Simulation summary

HSE06 run on W on Ga's site with added H near the interface of amorphous SiO2 on amorphous InGaZnO4 (model 2), 6.8 Å into the amorphous InGaZnO4 from interface 1 (remark: one site in one model; includes a wider rearrangement of the stack; an unsure charge correction; not checked against measurements) finished: binding energy of H relative to a free H atom (positive if bound), Fermi level at the VBM of amorphous InGaZnO₄ = 5.97 eV, energy required to remove the H atom to a free atom, with the Fermi level at midgap of amorphous InGaZnO₄ = 4.66 eV, H binding energy with E_F at the conduction band edge of a-InGaZnO₄ (free-atom reference, positive = bound) = 3.35 eV